Q: What does DFT (r2SCAN) give for a freestanding 1.89 nm thick membrane with (111) surface orientation, made of Al3Sc [Pm-3m] (8 atomic layers thick, top surface covered by an ordered nitrogen overlayer at 3.5 atoms nm⁻², T = 300 K, current ∥ [1-21]) (remark: not checked against measurements)?
A: The width-normalised ballistic conductance for a chemical potential shift of -0.2 eV is 9.61 G₀/nm, the width-normalised ballistic conductance for a chemical potential shift of -0.1 eV is 8.68 G₀/nm, the width-normalised ballistic conductance for a chemical potential shift of +0.1 eV is 7.43 G₀/nm and the width-normalised ballistic conductance for a chemical potential shift of +0.2 eV is 7.61 G₀/nm.

Task: estimate the DFT-PBEsol result for a freestanding 1.8 nm thick membrane with (110) surface orientation, made of Pt [Fm-3m] (13 monolayers, 300 K, transport along [1-10]) (remark: not checked against measurements).
Answer: width-normalised ballistic conductance for a chemical potential shift of -0.2 eV 41.3 G₀/nm, width-normalised ballistic conductance for a chemical potential shift of -0.1 eV 44.6 G₀/nm, width-normalised ballistic conductance for a chemical potential shift of +0.1 eV 38.4 G₀/nm and width-normalised ballistic conductance for a chemical potential shift of +0.2 eV 32.8 G₀/nm

Task: estimate the DFT (r2SCAN) result for a freestanding 0.48 nm thick membrane with (0001) surface orientation, made of MoP [P-6m2] (conduction along [1-100] at 300 K, 3 layers of atoms, each face ending in molybdenum) (remark: not checked against measurements).
Answer: width-normalized ballistic conductance 7.32 G₀/nm, Sharvin conductance per unit area 1.19 ×10¹⁵ S/m², ballistic G/A as a fraction of the bulk value 2.00 and ratio of electrical conductivity to that of the bulk for a common constant relaxation time 1.55

Task: estimate the RPBE on rescaled r2SCAN geometries result for a freestanding 0.44 nm thick membrane with (100) surface orientation, made of CoSi2 [Fm-3m] (conduction along [001] at 300 K, 3 layers of atoms, each face ending in silicon) (remark: not checked against measurements).
Answer: width-normalised ballistic conductance for a chemical potential shift of -0.2 eV 7.42 G₀/nm, width-normalised ballistic conductance for a chemical potential shift of -0.1 eV 7.61 G₀/nm, width-normalised ballistic conductance for a chemical potential shift of +0.1 eV 7.81 G₀/nm and width-normalised ballistic conductance for a chemical potential shift of +0.2 eV 7.98 G₀/nm

Q: What does PBEsol on rescaled r2SCAN geometries give for a freestanding 0.92 nm thick membrane with (111) surface orientation, made of TiAl [P4/mmm] (4 atomic layers thick, transport along [1-10] at 300 K, indices refer to the four-atom unit cell) (remark: not checked against measurements; functionals differ widely on its moments)?
A: The width-normalized ballistic conductance is 8.00 G₀/nm, the Sharvin conductance per unit area is 0.674 ×10¹⁵ S/m², the ballistic G/A as a fraction of the bulk value is 0.760, the ratio of electrical conductivity to that of the bulk for a common constant relaxation time is 0.474 and the majority-spin ballistic conductance fraction G_maj/(G_maj + G_min) is 42 %.

Task: estimate the PBEsol on rescaled r2SCAN geometries result for a free-standing 0.95 nm thick (110) film of Ir [Fm-3m] (7 atomic layers, 300 K, current along [1-10]) (remark: not checked against measurements).
Answer: width-normalised ballistic conductance for a chemical potential shift of -0.2 eV 20.1 G₀/nm, width-normalised ballistic conductance for a chemical potential shift of -0.1 eV 20.7 G₀/nm, width-normalised ballistic conductance for a chemical potential shift of +0.1 eV 19.0 G₀/nm and width-normalised ballistic conductance for a chemical potential shift of +0.2 eV 19.5 G₀/nm

Q: What does RPBE on rescaled r2SCAN geometries give for a freestanding 2.96 nm thick membrane with (110) surface orientation, made of IrAl [Pm-3m] (14 monolayers, 300 K, transport along [001]) (remark: not checked against measurements)?
A: The width-normalised ballistic conductance for a chemical potential shift of -0.2 eV is 17.8 G₀/nm, the width-normalised ballistic conductance for a chemical potential shift of -0.1 eV is 16.6 G₀/nm, the width-normalised ballistic conductance for a chemical potential shift of +0.1 eV is 16.0 G₀/nm and the width-normalised ballistic conductance for a chemical potential shift of +0.2 eV is 18.0 G₀/nm.

Q: What does RPBE on rescaled r2SCAN geometries give for a free-standing 1.22 nm thick (11-20) film of Ru [P63/mmc] (9 atomic layers, 300 K, current along [0001]) (remark: not checked against measurements; functionals differ widely on its moments)?
A: The width-normalized ballistic conductance is 16.4 G₀/nm, the Sharvin conductance per unit area is 1.03 ×10¹⁵ S/m², the ballistic G/A as a fraction of the bulk value is 0.626, the ratio of electrical conductivity to that of the bulk for a common constant relaxation time is 0.349 and the majority-spin ballistic conductance fraction G_maj/(G_maj + G_min) is 53 %.

Task: estimate the PBEsol on rescaled r2SCAN geometries result for a freestanding 1.9 nm thick membrane with (110) surface orientation, made of RuAl [Pm-3m] (9 atomic layers thick, top surface covered by an ordered hydrogen overlayer at 7.9 atoms nm⁻², T = 300 K, current ∥ [1-10]) (remark: not checked against measurements; a slightly lower magnetic state may exist).
Answer: width-normalized ballistic conductance 20.5 G₀/nm, Sharvin conductance per unit area 0.838 ×10¹⁵ S/m², ballistic G/A as a fraction of the bulk value 0.612 and ratio of electrical conductivity to that of the bulk for a common constant relaxation time 0.499

Q: What does PBEsol on rescaled r2SCAN geometries give for a freestanding 0.7 nm thick membrane with (110) surface orientation, made of Ta [Im-3m] (3 atomic layers thick, top surface covered by an ordered oxygen overlayer at 6.5 atoms nm⁻², T = 300 K, current ∥ [001]) (remark: not checked against measurements)?
A: The width-normalized ballistic conductance is 10.0 G₀/nm, the Sharvin conductance per unit area is 1.12 ×10¹⁵ S/m², the ballistic G/A as a fraction of the bulk value is 0.604, the ratio of electrical conductivity to that of the bulk for a common constant relaxation time is 0.416 and the ballistic conductance normalised by that of the bare film for the same transport direction is 0.586.

Q: What does DFT (r2SCAN) give for a freestanding 1.85 nm thick membrane with (0001) surface orientation, made of WC [P-6m2] (conduction along [1-100] at 300 K, 13 layers of atoms, each face ending in tungsten) (remark: not checked against measurements)?
A: The width-normalized ballistic conductance is 7.82 G₀/nm, the Sharvin conductance per unit area is 0.328 ×10¹⁵ S/m², the ballistic G/A as a fraction of the bulk value is 1.24 and the ratio of electrical conductivity to that of the bulk for a common constant relaxation time is 1.25.

Task: estimate the RPBE on rescaled r2SCAN geometries result for a freestanding 0.76 nm thick membrane with (111) surface orientation, made of RuSi [Pm-3m] (conduction along [1-21] at 300 K, 9 layers of atoms, each face ending in silicon) (remark: not checked against measurements).
Answer: width-normalised ballistic conductance for a chemical potential shift of -0.2 eV 7.38 G₀/nm, width-normalised ballistic conductance for a chemical potential shift of -0.1 eV 7.49 G₀/nm, width-normalised ballistic conductance for a chemical potential shift of +0.1 eV 5.55 G₀/nm and width-normalised ballistic conductance for a chemical potential shift of +0.2 eV 3.84 G₀/nm

Q: What does DFT (r2SCAN) give for a freestanding 2.27 nm thick membrane with (110) surface orientation, made of WSi2 [I4/mmm] (10 monolayers, 300 K, transport along [1-1-1]) (remark: not checked against measurements)?
A: The width-normalised ballistic conductance for a chemical potential shift of -0.2 eV is 9.58 G₀/nm, the width-normalised ballistic conductance for a chemical potential shift of -0.1 eV is 7.46 G₀/nm, the width-normalised ballistic conductance for a chemical potential shift of +0.1 eV is 8.03 G₀/nm and the width-normalised ballistic conductance for a chemical potential shift of +0.2 eV is 7.78 G₀/nm.

Q: What does DFT (r2SCAN) give for a free-standing 0.57 nm thick (110) film of CuAl2 [I4/mcm] (5 atomic layers, both faces Al-terminated and cut 1.35 Å above the next Al layer, with 4.9 H atoms/nm² adsorbed in an ordered layer on the top face, 300 K, current along [1-1-1]) (remark: not checked against measurements)?
A: The width-normalized ballistic conductance is 6.15 G₀/nm, the Sharvin conductance per unit area is 0.843 ×10¹⁵ S/m², the ballistic G/A as a fraction of the bulk value is 0.883, the ratio of electrical conductivity to that of the bulk for a common constant relaxation time is 0.558 and the ballistic conductance normalised by that of the bare film for the same transport direction is 0.796.

Q: What does DFT (r2SCAN) give for a freestanding 0.45 nm thick membrane with (112) surface orientation, made of NbAs [I41md] (asymmetric slab of 4 atomic layers, Nb-terminated top surface, T = 300 K, transport along [1-10]) (remark: not checked against measurements)?
A: The width-normalised ballistic conductance for a chemical potential shift of -0.2 eV is 2.35 G₀/nm, the width-normalised ballistic conductance for a chemical potential shift of -0.1 eV is 0.514 G₀/nm, the width-normalised ballistic conductance for a chemical potential shift of +0.1 eV is 0.316 G₀/nm and the width-normalised ballistic conductance for a chemical potential shift of +0.2 eV is 1.30 G₀/nm.

Task: estimate the DFT (r2SCAN) result for a free-standing 0.64 nm thick (100) film of TiN [Fm-3m] (3 atomic layers, with 5.6 N atoms/nm² adsorbed in an ordered layer on the top face, 300 K, current along [011]) (remark: not checked against measurements; the adsorbed layer is unstable against desorbing as molecules).
Answer: width-normalised ballistic conductance for a chemical potential shift of -0.2 eV 5.93 G₀/nm, width-normalised ballistic conductance for a chemical potential shift of -0.1 eV 7.08 G₀/nm, width-normalised ballistic conductance for a chemical potential shift of +0.1 eV 7.44 G₀/nm and width-normalised ballistic conductance for a chemical potential shift of +0.2 eV 8.44 G₀/nm

Q: What does PBEsol + non-self-consistent spin-orbit coupling on rescaled r2SCAN geometries give for a freestanding 1.83 nm thick membrane with (100) surface orientation, made of Nb [Im-3m] (11 monolayers, 300 K, transport along [011]) (remark: not checked against measurements)?
A: The width-normalised ballistic conductance for a chemical potential shift of -0.2 eV is 34.0 G₀/nm, the width-normalised ballistic conductance for a chemical potential shift of -0.1 eV is 31.6 G₀/nm, the width-normalised ballistic conductance for a chemical potential shift of +0.1 eV is 22.5 G₀/nm and the width-normalised ballistic conductance for a chemical potential shift of +0.2 eV is 20.7 G₀/nm.

Q: What does PBEsol on rescaled r2SCAN geometries give for a free-standing 0.72 nm thick (100) film of NiAl [Pm-3m] (5 atomic layers, both faces Al-terminated, with 6.1 N atoms/nm² adsorbed in an ordered layer on the top face, 300 K, current along [010]) (remark: not checked against measurements)?
A: The width-normalized ballistic conductance is 7.63 G₀/nm, the Sharvin conductance per unit area is 0.826 ×10¹⁵ S/m², the ballistic G/A as a fraction of the bulk value is 0.831 and the ratio of electrical conductivity to that of the bulk for a common constant relaxation time is 0.689.

Q: What does RPBE on rescaled r2SCAN geometries give for a freestanding 0.62 nm thick membrane with (111) surface orientation, made of Cu [Fm-3m] (3 monolayers, 300 K, transport along [1-21]) (remark: not checked against measurements)?
A: The width-normalised ballistic conductance for a chemical potential shift of -0.2 eV is 8.77 G₀/nm, the width-normalised ballistic conductance for a chemical potential shift of -0.1 eV is 8.90 G₀/nm, the width-normalised ballistic conductance for a chemical potential shift of +0.1 eV is 9.45 G₀/nm and the width-normalised ballistic conductance for a chemical potential shift of +0.2 eV is 9.40 G₀/nm.

Q: What does DFT-PBEsol give for a free-standing 0.73 nm thick (110) film of Co [Fm-3m] (6 atomic layers, 300 K, current along [1-10]) (remark: not checked against measurements)?
A: The width-normalised ballistic conductance for a chemical potential shift of -0.2 eV is 13.8 G₀/nm, the width-normalised ballistic conductance for a chemical potential shift of -0.1 eV is 13.5 G₀/nm, the width-normalised ballistic conductance for a chemical potential shift of +0.1 eV is 12.3 G₀/nm and the width-normalised ballistic conductance for a chemical potential shift of +0.2 eV is 12.9 G₀/nm.

Q: What does DFT (r2SCAN) give for a freestanding 3.07 nm thick membrane with (100) surface orientation, made of NiSi [Pnma] (48 atomic planes, Si termination top and bottom, bulk-truncated d12(Si–Ni) = 0.87 Å, 300 K, I ∥ [001]) (remark: not checked against measurements)?
A: The width-normalized ballistic conductance is 15.5 G₀/nm, the Sharvin conductance per unit area is 0.391 ×10¹⁵ S/m², the ballistic G/A as a fraction of the bulk value is 0.778 and the ratio of electrical conductivity to that of the bulk for a common constant relaxation time is 0.536.

Q: What does PBEsol on rescaled r2SCAN geometries give for a freestanding 1.8 nm thick membrane with (111) surface orientation, made of RhAl [Pm-3m] (conduction along [1-21] at 300 K, 21 layers of atoms, each face ending in aluminum) (remark: not checked against measurements)?
A: The width-normalised ballistic conductance for a chemical potential shift of -0.2 eV is 10.0 G₀/nm, the width-normalised ballistic conductance for a chemical potential shift of -0.1 eV is 10.5 G₀/nm, the width-normalised ballistic conductance for a chemical potential shift of +0.1 eV is 10.4 G₀/nm and the width-normalised ballistic conductance for a chemical potential shift of +0.2 eV is 9.21 G₀/nm.

Task: estimate the RPBE on rescaled r2SCAN geometries result for a freestanding 0.46 nm thick membrane with (111) surface orientation, made of Mo [Im-3m] (5 monolayers, 300 K, transport along [1-21]) (remark: not checked against measurements; very sensitive to the Fermi level).
Answer: width-normalized ballistic conductance 1.53 G₀/nm, Sharvin conductance per unit area 0.258 ×10¹⁵ S/m², ballistic G/A as a fraction of the bulk value 0.214 and ratio of electrical conductivity to that of the bulk for a common constant relaxation time 0.0693

Q: What does PBEsol + non-self-consistent spin-orbit coupling on rescaled r2SCAN geometries give for a freestanding 0.62 nm thick membrane with (100) surface orientation, made of Au [Fm-3m] (3 monolayers, 300 K, transport along [001]) (remark: not checked against measurements)?
A: The width-normalised ballistic conductance for a chemical potential shift of -0.2 eV is 7.45 G₀/nm, the width-normalised ballistic conductance for a chemical potential shift of -0.1 eV is 7.59 G₀/nm, the width-normalised ballistic conductance for a chemical potential shift of +0.1 eV is 7.71 G₀/nm and the width-normalised ballistic conductance for a chemical potential shift of +0.2 eV is 7.59 G₀/nm.

Q: What does PBEsol on rescaled r2SCAN geometries give for a freestanding 2.92 nm thick membrane with (110) surface orientation, made of W [Im-3m] (13 monolayers, 300 K, transport along [001]) (remark: not checked against measurements)?
A: The width-normalised ballistic conductance for a chemical potential shift of -0.2 eV is 36.9 G₀/nm, the width-normalised ballistic conductance for a chemical potential shift of -0.1 eV is 37.3 G₀/nm, the width-normalised ballistic conductance for a chemical potential shift of +0.1 eV is 42.9 G₀/nm and the width-normalised ballistic conductance for a chemical potential shift of +0.2 eV is 45.8 G₀/nm.

Task: estimate the RPBE on rescaled r2SCAN geometries result for a freestanding 1.14 nm thick membrane with (110) surface orientation, made of NiSi2 [Fm-3m] (6 monolayers, 300 K, transport along [001]) (remark: not checked against measurements).
Answer: width-normalised ballistic conductance for a chemical potential shift of -0.2 eV 6.88 G₀/nm, width-normalised ballistic conductance for a chemical potential shift of -0.1 eV 6.96 G₀/nm, width-normalised ballistic conductance for a chemical potential shift of +0.1 eV 7.94 G₀/nm and width-normalised ballistic conductance for a chemical potential shift of +0.2 eV 8.12 G₀/nm

Task: estimate the PBEsol on rescaled r2SCAN geometries result for a freestanding 1.14 nm thick membrane with (100) surface orientation, made of Rh [Fm-3m] (6 monolayers, 300 K, transport along [011]) (remark: not checked against measurements).
Answer: width-normalized ballistic conductance 27.4 G₀/nm, Sharvin conductance per unit area 1.87 ×10¹⁵ S/m², ballistic G/A as a fraction of the bulk value 0.805 and ratio of electrical conductivity to that of the bulk for a common constant relaxation time 0.634

Q: What does RPBE on rescaled r2SCAN geometries give for a freestanding 1.3 nm thick membrane with (0001) surface orientation, made of TaN [P-6m2] (conduction along [1-100] at 300 K, 9 layers of atoms, each face ending in tantalum) (remark: not checked against measurements; functionals differ widely on its moments)?
A: The width-normalized ballistic conductance is 8.55 G₀/nm, the Sharvin conductance per unit area is 0.506 ×10¹⁵ S/m², the ballistic G/A as a fraction of the bulk value is 12.2 and the ratio of electrical conductivity to that of the bulk for a common constant relaxation time is 10.7.

Task: estimate the RPBE on rescaled r2SCAN geometries result for a free-standing 1.7 nm thick (001) film of TiSi2 [Fddd] (with a the shortest axis and c the longest, 8 atomic layers, with 5.1 O atoms/nm² adsorbed in an ordered layer on the top face, 300 K, current along [1-10]) (remark: not checked against measurements).
Answer: width-normalized ballistic conductance 9.61 G₀/nm, Sharvin conductance per unit area 0.432 ×10¹⁵ S/m², ballistic G/A as a fraction of the bulk value 0.705, ratio of electrical conductivity to that of the bulk for a common constant relaxation time 0.446 and ballistic conductance normalised by that of the bare film for the same transport direction 0.915

Task: estimate the PBEsol on rescaled r2SCAN geometries result for a free-standing 0.91 nm thick (110) film of MoSi2 [I4/mmm] (4 atomic layers, 300 K, current along [1-10]) (remark: not checked against measurements).
Answer: width-normalised ballistic conductance for a chemical potential shift of -0.2 eV 5.90 G₀/nm, width-normalised ballistic conductance for a chemical potential shift of -0.1 eV 6.07 G₀/nm, width-normalised ballistic conductance for a chemical potential shift of +0.1 eV 5.80 G₀/nm and width-normalised ballistic conductance for a chemical potential shift of +0.2 eV 6.94 G₀/nm

Task: estimate the PBEsol + non-self-consistent spin-orbit coupling on rescaled r2SCAN geometries result for a free-standing 0.66 nm thick (0001) film of NbSi2 [P6222] (3 atomic layers, 300 K, current along [11-20]) (remark: not checked against measurements).
Answer: width-normalized ballistic conductance 5.16 G₀/nm, Sharvin conductance per unit area 0.610 ×10¹⁵ S/m², ballistic G/A as a fraction of the bulk value 1.69 and ratio of electrical conductivity to that of the bulk for a common constant relaxation time 1.44

Task: estimate the PBEsol on rescaled r2SCAN geometries result for a freestanding 4.1 nm thick membrane with (0001) surface orientation, made of Os [P63/mmc] (19 monolayers, 300 K, transport along [1-100]) (remark: not checked against measurements; a lower magnetic state may have been missed).
Answer: width-normalised ballistic conductance for a chemical potential shift of -0.2 eV 62.6 G₀/nm, width-normalised ballistic conductance for a chemical potential shift of -0.1 eV 62.9 G₀/nm, width-normalised ballistic conductance for a chemical potential shift of +0.1 eV 64.1 G₀/nm and width-normalised ballistic conductance for a chemical potential shift of +0.2 eV 65.6 G₀/nm